DFT results

Task: estimate the RPBE ΔSCF on r2SCAN+rVV10 geometries result for a surface Cu atom (bonded to 9 Cu, and to Si of the adsorbate; level with the adsorbate-free surface's top heavy atom; one of 3 alike) beside reacted SiI4 (split into ISi (on Cu) and 3 × I (on Cu)) on clean (111) surface of copper (1.14 nm⁻² coverage) (remark: its lab check passed, but had no case like this; other products may be lower).
Answer: Fermi-referenced Cu 2p3/2 XPS binding energy calibrated to a single measured peak 933.10 eV and EB(Cu 2p3/2) − EB(substrate Cu 2p3/2) 0.29 eV